DFT results

Formula  Case  Theory  Remark  Result
monolayer PtSSe on monolayer HfS₂, Se-Pt-S from the bottom, in AbC CbA stacking  sites lettered from the bottom, anions in capitals, strained to a common lattice  HSE06-D3(BJ) on r2SCAN+rVV10 geometries  not checked against measurements; sensitive to the layer spacing, which this method didn't relax  energy referenced to the AbC AcB stacking order 123.48 meV per unit cell
monolayer HfSSe on monolayer HfSe₂, Se-Hf-S from the bottom, in AbC CbA stacking  sites lettered from the bottom, anions in capitals, strained to a common lattice  rev-vdW-DF2  not checked against measurements; sensitive to the choice of valence shells  energy referenced to the AbC AcB stacking order 69.43 meV per unit cell; vertical separation between the closest atomic planes of neighboring layers 3.632 Å
HfSSe(Se-Hf-S)/HfS₂, halfway between AbC AcB and AbC BaC, HfSSe on top and its atoms listed from the bottom  sites lettered from the bottom, anions in capitals, strained to a common lattice  rev-vdW-DF2  not checked against measurements; sensitive to the choice of valence shells  energy referenced to the AbC AcB stacking order 13.74 meV per unit cell; vertical separation between the closest atomic planes of neighboring layers 3.159 Å
bilayer of BiTeCl (Cl-Bi-Te from the bottom) on BiTeCl (Te-Bi-Cl from the bottom) in AbC CbA stacking  sites lettered from the bottom, anions in capitals  HSE06-D3(BJ) on r2SCAN+rVV10 geometries  not checked against measurements; sensitive to the layer spacing, which this method didn't relax  energy referenced to the AbC AcB stacking order 127.57 meV per unit cell
a bilayer of PtSSe (Se-Pt-S from the bottom) on PtSe2 with its upper layer shifted 1/6 of the cell's long diagonal from AbC CbA stacking  sites lettered from the bottom, anions in capitals, strained to a common lattice, AbC AcB is at 1/3  r2SCAN+rVV10  not checked against measurements  energy referenced to the AbC AcB stacking order 66.22 meV per unit cell; vertical separation between the closest atomic planes of neighboring layers 3.538 Å; Δφ (electrostatic potential in vacuum, above minus below) -704.7 mV
antiparallel bilayer of MgCl₂ with its top layer displaced by 5/12 of the long cell diagonal from AbC CbA stacking  sites lettered from the bottom, anions in capitals, AbC AcB is at 1/3  r2SCAN+rVV10  not checked against measurements  energy referenced to the AbC AcB stacking order 5.55 meV per unit cell; vertical separation between the closest atomic planes of neighboring layers 3.176 Å; Δφ (electrostatic potential in vacuum, above minus below) -8.1 mV
ZrSSe(Se-Zr-S)/PtSe₂, halfway between AbC AcB and AbC BaC, ZrSSe on top and its atoms listed from the bottom  sites lettered from the bottom, anions in capitals, strained to a common lattice  optB86b-vdW  not checked against measurements; sensitive to the choice of valence shells  energy referenced to the AbC AcB stacking order 8.84 meV per unit cell; vertical separation between the closest atomic planes of neighboring layers 3.115 Å
bilayer of BiTeI (Te-Bi-I from the bottom) midway between AbC AcB and AbC BaC stacking  sites lettered from the bottom, anions in capitals  optB86b-vdW  not checked against measurements; sensitive to the choice of valence shells  energy referenced to the AbC AcB stacking order 20.05 meV per unit cell; vertical separation between the closest atomic planes of neighboring layers 3.353 Å
a bilayer of SnSSe (S-Sn-Se from the bottom) on PtSe2 in AbC BaC stacking  sites lettered from the bottom, anions in capitals, strained to a common lattice  optB86b-vdW  not checked against measurements; sensitive to the choice of valence shells  energy referenced to the AbC AcB stacking order -11.71 meV per unit cell; vertical separation between the closest atomic planes of neighboring layers 2.901 Å